| Crystal | Case | Method | Remark | Result |
|---|---|---|---|---|
| AlN | scandium incorporated on the aluminum sublattice neighboring titanium incorporated on the aluminum sublattice, charge 0, spin 1/2, about Cs symmetry, nucleus: Al with 4 N at 1.88 to 1.91 Å, 2.98 Å from the atom with the most spin, mean of 2 alike | r2SCAN on HSE06 geometries | the sign means little, as η is near 1 | quadrupole coupling constant CQ(²⁷Al) 2.72 MHz |
| corundum (Al2O3) | carbon incorporated on the aluminum sublattice neighboring fluorine incorporated on the oxygen sublattice, charge +1, spin 1/2, about C1 symmetry, nucleus: Al with 6 O at 1.76 to 2.17 Å, 3.14 Å from the atom with the most spin | PBEsol on HSE06 geometries | - | quadrupole coupling constant CQ(²⁷Al) 7.20 MHz; spin density integrated over the atom's Voronoi cell 0.008 electrons |